Ge4I3Br5 in Cm; TM (remark: doubtful: it includes the strain energy of another functional's geometry); ΔH_mix relative to GeI₂ (P3̄m1) and GeBr₂ (P3̄m1): 2.443 meV per atom